skutterudite Ge$_{12}$LaPt$_4$, neutral native Ge interstitial ($\mathrm{Ge_{i}}$), calculated in a cell of 34 atoms | r2SCAN+SOC | DOS near E$_F$ (about ±0.4 eV): 0.349 states/eV per atom
S$_2$Sc$_3$Se (space group Immm) | WC | DOS near E$_F$ (about ±0.4 eV): 0.570 states/eV per atom
ErPdSb (space group F-43m), Au substituting for Pd, 1 in 8 | PBEsol | DOS near E$_F$ (about ±0.4 eV): 1.784 states/eV per atom | spin polarization ratio near the Fermi energy: -87.09 % | total spin magnetic moment of the cell: 21.56 μ_B | largest on-site spin moment: 2.625 μ_B
AsMgNi$_2$O$_6$ (space group R3), substitutional Te impurity at the As site (TeAs), 1 out of 4 | r2SCAN | DOS near E$_F$ (about ±0.4 eV): 0.204 states/eV per atom | spin polarization ratio near the Fermi energy: 98.41 % | total spin magnetic moment of the cell: 13 μ_B | largest on-site spin moment: 1.603 μ_B
La$_5$YIn$_6$ intermetallic (space group C2/m) | r2SCAN | DOS near E$_F$ (about ±0.4 eV): 0.620 states/eV per atom
PtZn$_7$Ag intermetallic (space group Fmm2) | LDA | DOS near E$_F$ (about ±0.4 eV): 0.245 states/eV per atom
ScCoPdZn (space group F-43m) | PBEsol | DOS near E$_F$ (about ±0.4 eV): 0.519 states/eV per atom
barium copper arsenide BaCu$_6$As$_2$ (space group P4/mmm), substitutional Ge impurity at the As site (GeAs), 1 out of 8 | PBEsol | DOS near E$_F$ (about ±0.4 eV): 0.318 states/eV per atom
tin antimonide SnSb$_{11}$ (space group P3m1), substitutional Ge impurity at the Sn site (GeSn), 1 out of 4 | r2SCAN | DOS near E$_F$ (about ±0.4 eV): 0.230 states/eV per atom
cobalt aluminum germanide CoAlGe (space group P4/nmm) | HSE06 | DOS near E$_F$ (about ±0.4 eV): 0.426 states/eV per atom
Au3Ag2In (space group Pmmn), neutral Au-on-Ag antisite, 24-atom cell | HSE06 | DOS near E$_F$ (about ±0.4 eV): 0.225 states/eV per atom
VWMoRu intermetallic (space group F$\bar{4}$3m), neutral Mo vacancy ($\mathrm{Vac_{Mo}}$), calculated in a cell of 32 atoms | HSE06 | DOS near E$_F$ (about ±0.4 eV): 0.785 states/eV per atom
calcium copper oxide CaCu$_3$O$_4$ (space group Cmmm), substitutional Sc impurity at the Ca site (ScCa), 1 out of 4 | LDA | DOS near E$_F$ (about ±0.4 eV): 0.363 states/eV per atom | total spin magnetic moment of the cell: 0.000 μ_B | largest on-site spin moment: 0.000 μ_B
Ta4RuRh3Ga2Al2 (space group Imm2) | HSE06 | DOS near E$_F$ (about ±0.4 eV): 0.331 states/eV per atom | ΔH$_{mix}$ relative to Ta$_2$Rh$_2$GaAl (P$\bar{6}$m2) and Ta$_2$Ru$_2$GaAl (P$\bar{6}$m2): -15.66 meV/atom
IrPd$_7$ intermetallic (space group Fm$\bar{3}$m) | r2SCAN | DOS near E$_F$ (about ±0.4 eV): 1.578 states/eV per atom
Ta2PtAl3 (space group R-3m) | HISS | DOS near E$_F$ (about ±0.4 eV): 0.344 states/eV per atom
AuAg$_2$In intermetallic (space group P4/mmm) | PBEsol | DOS near E$_F$ (about ±0.4 eV): 0.312 states/eV per atom
calcium platinum oxide CaPt$_2$O$_4$ (space group P4$_2$/mmc), neutral N interstitial defect ($\mathrm{N_{i}}$), calculated in a cell of 28 atoms | r2SCAN | DOS near E$_F$ (about ±0.4 eV): 0.388 states/eV per atom
titanium tungsten platinum silicide TiWPt$_2$Si$_4$ (space group P4/mmm), substitutional Nb impurity at the Ti site (NbTi), 1 out of 4 | r2SCAN+D3(BJ) | DOS near E$_F$ (about ±0.4 eV): 0.441 states/eV per atom
Rh3Bi2S2 (space group I213), Se substituting for S, 1 in 8 | PBEsol | DOS near E$_F$ (about ±0.4 eV): 0.499 states/eV per atom
lanthanum titanium aluminum sulfide La$_3$TiAlS$_7$ (space group P6$_3$) | PBEsol | DOS near E$_F$ (about ±0.4 eV): 0.321 states/eV per atom | spin polarization ratio near the Fermi energy: 47.30 % | largest on-site spin moment: 0.784 μ_B
Pt$_2$Pd$_9$Cu intermetallic (space group P4/mmm) | HSE06 | DOS near E$_F$ (about ±0.4 eV): 0.967 states/eV per atom | Hill shear modulus: 45.25 GPa | Hill-averaged Young's modulus: 125.6 GPa | elastic tensor component C$_{11}$: 220.2 GPa | elastic tensor component C$_{12}$: 171.1 GPa | elastic tensor component C$_{13}$: 169.1 GPa
Mg$_2$Pt$_9$Ag intermetallic (space group P4/mmm), substitutional Au impurity at the Mg site (AuMg), 1 out of 8 | PBEsol | DOS near E$_F$ (about ±0.4 eV): 0.777 states/eV per atom
Sr3PdSn3Bi2 (space group P31m), neutral Sn-on-Bi antisite, 27-atom cell | PBEsol | DOS near E$_F$ (about ±0.4 eV): 0.465 states/eV per atom
calcium titanium oxide CaTi$_2$O$_4$ (space group Cmcm), substitutional vanadium impurity at the Ti site, 1 out of 12 | r2SCAN (remark: doubtful: the cells may be in different spin or electronic states, so their differences needn't come from the stated change) | DOS near E$_F$ (about ±0.4 eV): 0.337 states/eV per atom
YScAl$_4$ intermetallic (space group F$\bar{4}$3m), substitutional Zr impurity at the Sc site (ZrSc), 1 out of 8 | HSE06 | DOS near E$_F$ (about ±0.4 eV): 0.412 states/eV per atom
BCCo$_4$ (space group Fdd2) | PBEsol | DOS near E$_F$ (about ±0.4 eV): 1.097 states/eV per atom | highest phonon frequency at q = 0 for the cell used in the calculation: 764.1 cm⁻¹
V$_2$W intermetallic (space group P6$_3$/mmc) | vdW-DF3-opt2 | DOS near E$_F$ (about ±0.4 eV): 0.839 states/eV per atom
Hf4NbMoN6 (space group Amm2) | optB88-vdW | DOS near E$_F$ (about ±0.4 eV): 0.330 states/eV per atom
titanium telluride Ti$_3$Te (space group Pm$\bar{3}$n) | LDA | DOS near E$_F$ (about ±0.4 eV): 1.390 states/eV per atom
As$_2$Cu$_6$PS$_7$ (space group Pm), far configuration | LDA | DOS near E$_F$ (about ±0.4 eV): 0.320 states/eV per atom
RhPdZnGa intermetallic (space group P4mm), neutral Pd on the Zn site (PdZn), calculated in a cell of 32 atoms | PBEsol | DOS near E$_F$ (about ±0.4 eV): 0.315 states/eV per atom